Crystal  Symmetry  Case  Method  Remark  Surface energy [J/m2]  expt.
MnFe2  Fmmm  (001) surface, 18.1 Å film  DFT (PBE)  -  2.5  -
Sc3CoC4  Immm  (100) surface, 5.1 Å film  PET-OMat-S (machine-learned potential)  -  1.8  -
ordered Sn₀.₅Si₀.₅O₂  C222₁, #20  (110) surface, thickness t = 5.1 Å  DFT (r2SCAN)  -  0.5  -
CrNbC2  P-6m2  (11-20) surface, 8.7 Å film  DFT (PBEsol)  doubtful: it includes the strain energy of another functional's geometry  2.9  -
bromargyrite (AgBr)  -  (001) surface, thickness t = 8.8 Å  PBE+D3(BJ)  -  0.3  -
HfSiC₂  R3m, #160  (112̄0) surface, thickness t = 9.9 Å  rev-vdW-DF2  doubtful: it includes the strain energy of another functional's geometry  1.7  -
CuAl₃  C2/m, #12  (010) surface, thickness t = 5.6 Å  PET-OMat-S (machine-learned potential)  -  1.0  -
zinc-blende InP  F4̄3m, #216  (110) surface, thickness t = 4.2 Å  DFT (PBEsol)  -  0.6  surface energy 0.86 J/m² (single crystal, (110) face, indentation bend fracture)
CdGePAs  R3m, #160  (112̄0) surface, thickness t = 8.1 Å  DFT (r2SCAN)  -  0.3  -
FeCoPd  I4mm  (100) surface, 7.2 Å film  PET-OMat-S (machine-learned potential)  -  1.9  -
ZrSiO₄  I4̄m2, #119  (100) surface, thickness t = 5.6 Å  SevenNet-0 (machine-learned potential)  -  0.4  -
NbMo  Cmmm, #65  (100) surface, thickness t = 6.5 Å  WC  doubtful: it includes the strain energy of another functional's geometry  3.4  -
ScNbGa₂Sb₂  Amm2, #38  (010) surface, thickness t = 3.9 Å  MACE-MPA-0 (machine-learned potential)  -  0.9  -
wulfenite (PbMoO₄)  -  (001) surface, thickness t = 9.2 Å  r2SCAN+rVV10  -  0.5  -
BaCu₂PAs  I4mm, #107  (100) surface, thickness t = 4.1 Å  WC  doubtful: it includes the strain energy of another functional's geometry  0.8  -
HfNbCrN₃  P3m1, #156  (112̄0) surface, thickness t = 7.9 Å  MACE-MPA-0 (machine-learned potential)  -  2.0  -